Computed values

Within DFT-r2SCAN, an O atom (bonded to 1 In and 3 Zn; 3.04 Å from the defect) at interstitial H (charge -1; as H on metal; nearest metals In at 1.9 Å, In at 2.0 Å, Zn at 3.1 Å, Zn at 3.2 Å and In at 3.3 Å) in amorphous 2:1:2 indium-gallium-zinc oxide (remark: not checked against measurements; a learned potential made the glass; the structure isn't a minimum in HSE06; usually not the lowest form at this charge; without the cell's charged background, about 0.2 eV higher per unit of positive charge; with the core hole its sign may differ) is found to have an O 1s XPS binding energy shift (initial-state approximation) referenced to the mean of all O sites in the defect-free film of 0.07 eV and a change in the atom's initial-state O 1s binding energy on introducing the defect of 0.07 eV.